formula  space group  theory  energy of formation [eV/atom]  experiment
RbTlMg₂F₆  Fm3̄m  r²SCAN0  -3.37  -
ScV4N5  R-3m  r2SCAN meta-GGA  -1.43  -
CsNiMoCl₆  P6̄m2  r²SCAN+U+rVV10  -1.42  -
Th₂UO₆  P3̄m1  r²SCAN+U  -4.08  -
LuCoSi  P6₃/mmc  r2SCAN meta-GGA  -0.56  -
Ti₇Fe₉Al₂  R3̄m  r2SCAN meta-GGA  -0.24  -
Ce₂Mn₂Cu₆Zn₉  R3̄m  DFT (PBE)  -0.14  -
tantalum oxynitride  Pmn2₁  r2SCAN meta-GGA  -2.08  -
vanadium monoxide  Cmcm  r2SCAN meta-GGA  -2.22  VO (Fm-3m): formation enthalpy -100 kcal/mol (298 K)
hexagonal-diamond germanium  P6₃/mmc  r²SCAN+rVV10  0.02  -
LiGaGe  P6₃mc  r2SCAN meta-GGA  -0.32  -
La₂CoTiO₆  C2/m  r²SCAN+U  -3.24  -
Rb₂SiCl₆  Fm3̄m  r²SCAN+rVV10  -1.86  -
BaCdO2  I-42d  DFT (PBE)  -1.75  -
BeAl₂S₄  I4̄2m  r2SCAN meta-GGA  -1.25  -
Li5CuO4  C2/m  r2SCAN meta-GGA  -1.73  -